PbFI, 2D sheet
functional: DFT (PBEsol)
electron affinity: 4.26 eV

molybdenum iron boride (Mo2FeB2) [P4/mbm, No. 127], ε_biax = +2.4% in the (110) plane
functional: WC
net spin moment: 0.38 μB per atom

Rb3ClBr2 [P-3m1, No. 164]
functional: HSE06 hybrid DFT
calculated energy band gap: 5.48 eV

Ag2PdAuSn2 [P4/nmm]
functional: PET-OMat-S (machine-learned potential)
atomic volume: 20.1 Å³ per atom

Au2CuIn [P4/mmm, No. 123]
functional: MACE-MPA-0 (machine-learned potential)
C44: 21.78 GPa
Poisson's ratio (Voigt–Reuss–Hill average): 0.423
polycrystalline P-wave velocity: 3.068 km s⁻¹
transverse wave speed cT in a polycrystalline solid: 1.120 km s⁻¹
θD from elastic constants: 145.9 K

SrSi4O9 [P-6c2, No. 188]
functional: HSE06 hybrid DFT
calculated energy band gap: 6.29 eV

Ta2RhPt [Cmmm, No. 65]
functional: DFT (PBEsol)
E_form: -0.57 eV per atom

Ge3Sn3C4 [R3m]
functional: SevenNet-l3i5 (machine-learned potential)
remark: doubtful: it relaxed to a cell whose proportions differ from the given one's by over 8%; without LO-TO splitting
highest optical phonon frequency at Γ: 877 cm⁻¹

KInCl3 [R3, No. 146]
functional: evGW0@r2SCAN
calculated energy band gap: 4.92 eV

CaCoGe [P4/nmm, No. 129], at p = 3 GPa
functional: r2SCAN meta-GGA
density of states within about 0.2 eV of the Fermi energy: 0.605 states/eV per atom

ordered CsCuCdSe1.5S0.5 [Cm, No. 8], under uniaxial strain of +2.25% in the [100] direction
functional: r2SCAN meta-GGA
calculated smallest valence-to-conduction band gap at the same k-point: 2.316 eV

Y4CGa2 [I4/mmm, No. 139]
functional: r2SCAN meta-GGA
VRH shear modulus G: 31.86 GPa
VRH Young's modulus: 82.87 GPa
C11: 153.9 GPa
C12: 10.20 GPa
C13: 46.48 GPa
C33: 108.9 GPa